Computed values

According to DFT-PBEsol, TiMoN$_2$ (P$\bar{3}$m1) has a lattice constant a of 2.832 Å, a lattice constant c of 5.530 Å, a density of 7.426 g/cm³, a mean distance to the nearest neighbour of 2.129 Å and a shortest distance between two atoms of 2.116 Å. According to DFT-PBE, Zr substituting for Al in YAl$_2$N$_3$ (P$\bar{3}$m1) (substitution level 1/8) has a lattice constant a of 3.123 Å, a lattice constant c of 7.700 Å, a mean distance from the doped site to its 6 nearest neighbours of 2.212 Å and a change in volume per atom of 3.094 %. At the DFT-PBEsol level, a (110)-oriented slab of magnesium oxide (film thickness ~12 Å) shows a lattice constant a of 2.977 Å, a lattice constant b of 4.210 Å, a mean distance to the nearest neighbour of 2.052 Å and a height between the outermost atoms of 10.35 Å. At the DFT-PBE level, Cd substituting for Ag in Heusler LiAg$_2$Sn (12.5% Cd doping) shows a lattice constant a of 6.735 Å, a mean distance from the doped site to its 8 nearest neighbours of 2.969 Å and a change in volume per atom of 2.291 %. At the DFT-PBEsol level, In4GaP5 (Imm2) shows a lattice constant a of 4.091 Å, a lattice constant b of 20.48 Å, a lattice constant c of 5.790 Å, a density of 4.682 g/cm³, a mean distance to the nearest neighbour of 2.470 Å and a shortest distance between two atoms of 2.363 Å. According to DFT (r2SCAN), Sn substituting for As in anti-Ruddlesden–Popper Ca$_4$As$_2$O (I4/mmm) (10% Sn doping) has a lattice constant a of 4.577 Å, a lattice constant c of 15.45 Å, a mean distance from the doped site to its 9 nearest neighbours of 3.249 Å and a change in volume per atom of 1.600 %. According to DFT (r2SCAN), Cd substituting for Al (next to 8 Al and 4 Cu) in Cu$_2$Al$_3$ (I4/mmm) (substitution level 1/15) has a lattice constant a of 2.767 Å, a lattice constant c of 18.28 Å, a mean distance from the doped site to its 12 nearest neighbours of 2.829 Å and a change in volume per atom of 1.715 %. According to DFT-PBE, ordered Ga$_{0.6}$Al$_{0.4}$P (R3m) has a lattice constant a of 3.893 Å, a lattice constant c of 47.66 Å, a density of 3.329 g/cm³, a mean distance to the nearest neighbour of 2.382 Å and a shortest distance between two atoms of 2.380 Å. According to DFT (r2SCAN), Pb substituting for Ti in NaTiO$_2$ (R3m) (substitution level 1/7) has a lattice constant a of 3.074 Å, a lattice constant c of 16.85 Å, a mean distance from the doped site to its 6 nearest neighbours of 2.418 Å and a change in volume per atom of 8.572 %. At the DFT-PBE level, TlBiF4 (P21) shows a lattice constant a of 5.776 Å, a lattice constant b of 5.777 Å and a lattice constant c of 8.133 Å. According to DFT-PBE, B substituting for Si (next to 4 Si) in SiGe (P-6m2) (1 in 16) has a lattice constant a of 3.906 Å, a lattice constant c of 12.98 Å, a mean distance from the doped site to its 4 nearest neighbours of 2.131 Å and a change in volume per atom of -2.917 %. At the DFT-PBEsol level, tetratantalum hafnium pentacarbide (C2/m) shows a lattice constant a of 10.48 Å, a lattice constant b of 3.159 Å and a lattice constant c of 7.750 Å.